[PBEsol] Zr3TiO8 in I-42m, neutral Ti-on-Zr antisite (4-fold site), 24-atom cell: average nearest-neighbor outward relaxation at the defect site = -0.177 Å, maximum atomic displacement in the host lattice = 0.243 Å
[r2SCAN+D3(BJ)] monoclinic Nb6AsP5 in C2, Ti at the Nb position (Ti_{Nb}) (site 4 of 4), 1 of 30 replaced: substitution energy = -0.2 eV
[HSE06] rhombohedral Ga7Te10 in R32, neutral vacancy on the Ga sublattice (V_{Ga}) (site 1 of 3), 34-site supercell: computed maximum gap around the Fermi energy = 1.043 eV, computed energy gap between occupied and unoccupied states = 0.140 eV, total magnetic moment per cell = 1 μ_B, largest atomic spin magnetic moment = 0.105 μ_B
[PBEsol] monoclinic Li4Pt3Pd3B2 in P21, neutral antisite Li on the Pt sublattice (Li_{Pt}) (site 1 of 3), 24-site supercell: average nearest-neighbor outward relaxation at the defect site = 0.220 Å, maximum atomic displacement in the host lattice = 0.281 Å
[SevenNet-0 (machine-learned potential)] (10-10)-oriented rhombohedral Ti3Nb3Bi2 surface in R32, 6.5 Å slab: surface energy = 1.4 J/m2
[PET-OMat-S (machine-learned potential)] triclinic Al7P3SbAs3 in P1: Voigt–Reuss–Hill shear modulus = 40.24 GPa, Young's modulus E in the Hill approximation = 101.3 GPa, highest phonon frequency at q = 0 for the cell used in the calculation = 412.3 cm⁻¹, mixing energy relative to Al7P3As4 and Al7P3Sb4 in the C2 structure = 7.277 meV atom⁻¹
[PBE+D3(BJ)] 4H(b)-TaSe2, sheet, number of layers: 1: formation enthalpy = -0.7 eV atom⁻¹
[PBE] tetragonal RuNiSi4 in P4/mmm: unit cell dimension a = 3.891 Å, lattice parameter c = 5.658 Å
[PBEsol] MoC, (11-20) film, ≈7 Å thick, C → Ge substitution at the outermost C sites: WF = 4.7 eV
[EAM (force field)] rhombohedral CoCu in R-3m: Voigt–Reuss–Hill shear modulus = 61.04 GPa, Young's modulus E in the Hill approximation = 159.9 GPa, elastic stiffness c11 = 253.1 GPa, elastic stiffness c12 = 102.7 GPa, elastic stiffness c13 = 74.06 GPa, elastic stiffness c33 = 256.4 GPa
[r2SCAN+D3(BJ)] tetragonal Mo3B2 in P4/mbm, neutral interstitial B (B_{i}), 30-site supercell, μ_B at the B-rich limit: formation energy = 3.1 eV
[SCAN] orthorhombic HfSn3O8 in Pmmm, neutral vacancy on the O sublattice (V_{O}) (site 2 of 4), pure-element reservoirs, 24-atom supercell (remark: doubtful: it includes the strain energy of another functional's geometry): formation energy = 4.7 eV
[PBE] hexagonal ordered Ta0.5Nb0.5C in P-6m2, O at the C position (O_{C}) (next to 3 Nb and 2 Ta), 1 of 16 replaced: density of states N(E) averaged over approximately EF ± 0.4 eV = 0.406 states/eV per atom
[MACE-MPA-0+D3(BJ) (machine-learned potential)] (110)-oriented orthorhombic Na2LiGaAs2 surface in Cmce, 9.2 Å slab: surface energy = 0.8 J/m2
[PBE+D3(BJ)] orthorhombic NbW2MoSe8 in Pmm2, neutral antisite Se on the W sublattice (Se_{W}) (site 1 of 2), 24-site supercell: density of states N(E) averaged over approximately EF ± 0.4 eV = 0.447 states/eV per atom
[PBEsol] In2SeS, Te substituting for Se in a sheet, 1 in 9 (remark: doubtful): conduction band minimum below the vacuum level = 4.4 eV